DFT results

DFT-PBE predicts that cubic La6CoNi6Al16 [Fm-3m] has a formation energy of -0.47 eV per atom. DFT-PBEsol gives CdSO3 [P21/m] a formation energy of -1.23 eV per atom. MACE-MPA-0 (machine-learned potential) gives monoclinic MgZn6O7 [C2/m] a formation energy of -1.63 eV per atom. DFT-PBE predicts that tetragonal Tl-2201 [I4/mmm] has a formation energy of -1.40 eV per atom.